Calculated properties

Crystal & Symmetry & Theory & ρ [g/cm3] & Energy above the convex hull of competing phases [meV/atom] & Cohesive energy E$_c$ [eV/atom] \\
\hline
tetragonal MgHg$_2$MnTe$_4$ & I-42m & r2SCAN+rVV10 & 6.15 & 16 & 2.56 \\